1. oxygen interstitial close to the amorphous SiO2/amorphous InGaZnO4 interface, 1.2 Å into the amorphous InGaZnO4 from interface 1, bonded to 1 In + 1 O at charge +2, bonded to 2 Ga + 1 In at charge -2: TASK (remark: one site in one model; a metastable level in HSE06; the glass itself may hold the carrier; not converged with the cell's size; the same calculation in HSE06 missed its lab check) transition level above valence band of amorphous InGaZnO4 (-1/-2) 0.71 eV